Computed values

Formula & Space group & Case & Functional & Remark & Total-energy difference E − E(ordered P3m1) [meV per atom] \\
\hline
trigonal ordered SnS₀.₅Se₁.₅ & P3̄m1 & P-3m1 order with 25% unlike pairs & r2SCAN & doubtful: it includes the strain energy of another functional's geometry & 0.193 \\
trigonal ordered MoS₀.₅Se₁.₅ & P3̄m1 & P-3m1 order with 20% unlike pairs & r2SCAN & doubtful: it includes the strain energy of another functional's geometry & 0.787 \\
WSSe & P-6m2 & P-6m2 order with 5% unlike pairs & MACE-MPA-0+D3(BJ) (machine-learned potential) & - & -1.230 \\
trigonal Sn₃S₂Se₄ & P3̄m1 & P-3m1 order with 17% unlike pairs & TPSS & doubtful: it includes the strain energy of another functional's geometry & 0.160 \\
trigonal ordered WS₀.₅Se₁.₅ & P3̄m1 & P-3m1 order with 5% unlike pairs & PBE+D3(BJ) & - & 1.235 \\
orthorhombic ordered Ga₀.₅In₀.₅N & Pmc2₁ & Pm order with 67% unlike pairs & PBE+D4 & doubtful: it includes the strain energy of another functional's geometry & -47.57 \\
hexagonal ordered MoS₁.₅Se₀.₅ & P6̄m2 & - & r²SCAN+rVV10 & doubtful: it includes the strain energy of another functional's geometry & 2.213 \\
hexagonal ordered WS₁.₅Se₀.₅ & P6̄m2 & P-6m2 order with 15% unlike pairs & HSE06 & doubtful: it includes the strain energy of another functional's geometry & 1.733 \\